{"formula": "bare (100)-oriented TiN surface", "case": "one impact of a neutral 25 eV Ar atom, incident along the normal, aimed at a point 0.1 Å from the highest Ti atom, on a line that passes 0.10 Å from Ti 0.2 Å below the top and 0.10 Å from N 2.2 Å below the top, slab at 0 K", "xc": "r2SCAN molecular dynamics", "remark": "one trajectory, not a mean", "maximum depth d_max of Ar below the topmost host atom (negative above it) [Å]": -1.13, "closest-approach distance r_min of the projectile to any nitrogen atom [Å]": 2.36, "closest-approach distance r_min of the projectile to any titanium atom [Å]": 1.53, "maximum recoil energy of any Ti target atom [eV]": 13.92, "maximum recoil energy of any N target atom [eV]": 3.03}